Simulation summary

tetragonal (Se₄S₄)(Cl₂)₄ (I4) by r2SCAN+D4 -> volumetric mass density 2.37 g/cm³
orthorhombic CsBaBiSnTe₅ (Cmc2₁) by hybrid DFT (HSE06) -> calculated direct gap E_g^dir 0.48 eV
NaBi(SO4)2 (C2/m) by DFT (r2SCAN) -> E_f -1.61 eV per atom
CrTeBr (I41md) by r2SCAN+rVV10 -> calculated direct gap E_g^dir 1.21 eV
Rb2InGaH4 (C2/m) by DFT (r2SCAN) -> volumetric mass density 3.40 g/cm³, formation energy ΔE_cp relative to the most competing phases 7 meV per atom, cohesive energy 2.28 eV per atom
orthorhombic HfZr₄Sb₄ (Cmcm) by r2SCAN+rVV10 -> E_f -0.75 eV per atom
RbCa(OH)3 (R3c) by hybrid DFT (HSE06) -> calculated direct gap E_g^dir 5.83 eV
tetragonal MnCrMoO₆ (P4₂nm) by DFT (r2SCAN) -> volume per atom 10.1 A^3/atom
triclinic Y₂Hf₄O₁₁ (P1̄) by DFT (PBE) -> volumetric mass density 8.21 g/cm³, cohesive energy 7.50 eV per atom
monoclinic Fe₉Ge₃O₁₆ (Pm) by DFT (r2SCAN) -> volume per atom 10.4 A^3/atom
triclinic Rb₄ZnO₃ (P1̄) by DFT (PBE) -> E_f -1.17 eV per atom
monoclinic CsAlTe₃ (P2₁/c) by hybrid DFT (HSE06) -> calculated direct gap E_g^dir 2.23 eV